First-principles data

HfO2/nitrided SiO2 on Si(001), Si atom (bonded to 1 F at 1.59 Å, 1 O at 1.64 Å and 2 Si at 2.34 Å; bonded to the added F; 0.5 Å into the Si from the Si/SiO2 interface at the channel's upper face) at a Si dangling bond (backed by two Si and one O) with added F (charge 0; 0.2 Å into the amorphous SiO2 from the Si/SiO2 interface at the channel's upper face) in a stack / HSE06 (remark: one small model of the interface) / intrinsic-atomic-orbital (IAO) charge of Si (ground state) 1.15 e
SiO2/Si0.75Ge0.25(110) strained to Si, Si atom (bonded to 3 Si at 2.32 to 2.33 Å; 0.0 Å from the defect's centre; 0.8 Å into the Si0.75Ge0.25 from the interface) at a Si dangling bond (backed by three Si, a centre of the Pb family) (charge 0; spin moment 1 μB; 0.8 Å into the Si0.75Ge0.25 from the interface) in a stack / HSE06 (remark: one small model of the interface) / intrinsic-atomic-orbital (IAO) charge of Si (ground state) -0.09 e